crystal	symmetry	functional	remark	formation energy [eV/atom]
VGe₃S₈	Immm	r2SCAN meta-GGA	not the ground state; doubtful	-0.28
In2Al2Te3S3	Cm	r²SCAN+rVV10	-	-0.65
Y₂InAlS₆	R3	optB88-vdW	-	-1.66
Rb2PdH6	Fm-3m	DFT-LDA	-	-0.38
La₃Au₃SbAs₂H₃	R3	PET-MAD-S 1.6 (machine-learned potential)	-	-0.85
Pt₂Ge₃SeTe₄	Imm2	DFT-LDA	doubtful: it includes the strain energy of another functional's geometry	-0.10
Ti₄RuCu₃	P4mm	HSE06 hybrid DFT	-	-0.16
BaCa2Zn	P4/mmm	r²SCAN+SOC	-	-0.08